DFT results

We ran r2SCAN+rVV10 on Sb2Te3 (antimony tritelluride) (space group No. 62) (ISPIN = 1) and found that its density is 6.02 g/cm³ and its cohesive energy is 2.73 eV/atom. Experimentally, Sb2Te3 (R-3m) has a density of 6.4918 g/cm³ (powder, X-ray density, XRD Rietveld refinement) and a cohesive energy of 2.53 eV per atom (heats of formation).
We ran r²SCAN on AlBS3 (space group No. 9) and found that its density is 2.27 g/cm³, its energy above competing phases is 104 meV/atom and its cohesive energy is 4.50 eV/atom.
When WMoS4 (space group P-3m1) is calculated with r2SCAN+rVV10, the density is 6.24 g/cm³, the energy above competing phases is 0 meV/atom and the cohesive energy is 5.40 eV/atom.
When SrBr2·6H2O (space group No. 150) is calculated with r2SCAN+rVV10, the density is 2.52 g/cm³ and the cohesive energy is 3.67 eV/atom. Experiment gives it a density of 2.386 g/cm³.
We ran r²SCAN on rock-salt yttrium monoarsenide (ISPIN = 1) and found that its density is 5.51 g/cm³, its cohesive energy is 5.32 eV/atom and its states at Fermi level is 0.075 per eV per atom. Measurements on YAs (Fm-3m) find a density of 5.59 g/cm³ (298 K) and a cohesive energy of 1043 kJ/mol (heats of formation).
We ran r²SCAN on PaTa2B3O12 (space group No. 2) and found that its density is 7.91 g/cm³, its energy above competing phases is 44 meV/atom and its cohesive energy is 7.18 eV/atom.
When CaLa(PO4)F2 (space group No. 9) is calculated with r²SCAN, the density is 4.49 g/cm³, the energy above competing phases is 57 meV/atom and the cohesive energy is 6.06 eV/atom.
We ran r2SCAN+rVV10 on NaCaSnCl5 (space group No. 1) and found that its density is 2.62 g/cm³ and its cohesive energy is 3.64 eV/atom.
We ran r²SCAN on Sc2S3 (discandium trisulfide) (space group No. 176) and found that its density is 2.54 g/cm³, its energy above competing phases is 69 meV/atom and its cohesive energy is 5.51 eV/atom. In the lab, Sc2S3 (Fddd) shows a density of 2.917 g/cm³ (x-ray) and a cohesive energy of 5.71 eV per atom (heats of formation).
When CdAs2 (cadmium diarsenide) (space group No. 33) is calculated with r²SCAN, the density is 5.28 g/cm³, the energy above competing phases is 7 meV/atom and the cohesive energy is 2.41 eV/atom. Experiment gives CdAs2 (I4122) a density of 5.8 g/cm³ (directly measured).
When CaNbPd6 (space group No. 225) is calculated with r²SCAN, the density is 10.09 g/cm³, the cohesive energy is 4.65 eV/atom and the states at Fermi level is 0.134 per eV per atom.
When Sc6In4S13 (space group C2/m) is calculated with r²SCAN, the density is 3.48 g/cm³ and the energy above competing phases is 39 meV/atom.
When IrV7O16 (space group No. 44) is calculated with r²SCAN, the density is 5.54 g/cm³ and the cohesive energy is 5.97 eV/atom.
When KMn2As2 (space group No. 139) is calculated with r²SCAN, the density is 4.38 g/cm³, the energy above competing phases is -27 meV/atom, the cohesive energy is 3.23 eV/atom and the states at Fermi level is 0.32 per eV per atom.
We ran r2SCAN+rVV10 on YSi3O (space group No. 164) and found that its density is 3.44 g/cm³, its energy above competing phases is 22 meV/atom and its cohesive energy is 5.75 eV/atom.
We ran r2SCAN+U on Be19CrO20 (space group P-4m2) and found that its density is 3.20 g/cm³ and its energy above competing phases is 19 meV/atom.
When CuBe18BSe20 (space group No. 3) is calculated with HSE06, the density is 4.42 g/cm³ and the energy above competing phases is 23 meV/atom.
We ran r²SCAN on Ni2Pd3 (space group No. 12) and found that its density is 10.78 g/cm³, its energy above competing phases is 43 meV/atom, its cohesive energy is 4.30 eV/atom and its states at Fermi level is 0.75 per eV per atom.
When Rh2TeO6 (space group No. 58) is calculated with r²SCAN, the density is 7.32 g/cm³ and the cohesive energy is 4.35 eV/atom.
When CaSn4Te5 (space group No. 65) is calculated with r2SCAN+rVV10, the density is 5.99 g/cm³, the energy above competing phases is 41 meV/atom and the cohesive energy is 3.43 eV/atom.
When Al9Sb7Te3 (space group No. 8) (ISPIN = 1) is calculated with r2SCAN+rVV10, the density is 4.13 g/cm³ and the cohesive energy is 3.49 eV/atom.
We ran r²SCAN on BiScS3 (space group No. 62) and found that its density is 5.16 g/cm³, its energy above competing phases is 25 meV/atom and its cohesive energy is 4.30 eV/atom.
We ran vdW-DF3-opt2 on monoclinic tantalum trisulphide and found that its density is 6.16 g/cm³, its energy above competing phases is 22 meV/atom and its states at Fermi level is 0.17 per eV per atom. In the lab, TaS3 (P21/m) shows a density of 6.2 g/cm³ (monoclinic, X-ray diffraction).
When alpha-ThSi2-type lanthanum disilicide is calculated with r²SCAN, the density is 4.94 g/cm³, the energy above competing phases is -13 meV/atom, the cohesive energy is 5.13 eV/atom and the states at Fermi level is 0.44 per eV per atom. In experiments on it, the density is 5 g/cm³ (tetragonal, ThSi2 type).